When SnSi7 (P-43m, no. 215) is calculated with r2SCAN (remark: doubtful: it includes the strain energy of another functional's geometry), the E_f is 0.08 eV/atom.

We ran r2SCAN on YAlO3 (R-3c, no. 167) (remark: doubtful: it includes the strain energy of another functional's geometry) and found that its E_f is -3.60 eV/atom. In the lab, YAlO3 (perovskite, Pnma) shows a formation enthalpy of -1813.4 kJ/mol (298 K).

We ran PBEsol on AlNbO4 (Cmc21, no. 36) and found that its E_f is -2.68 eV/atom.

We ran r²SCAN+D3(BJ) on an ultrathin sheet of HfTiS2Se2 (P2/m, no. 10) (layer count 1) and found that its E_f is -1.49 eV/atom.